Simulation summary

| crystal | space group | functional | result |
|---|---|---|---|
| ordered GeS0.5Te0.5 | #8 | PBE | computed band-gap energy 0.67 eV |
| Al3 As5 Ga3 P1 | #156 | PBE | computed largest Eg near the Fermi energy 0.630 eV; computed HOMO-LUMO energy gap ΔEHL 0.630 eV |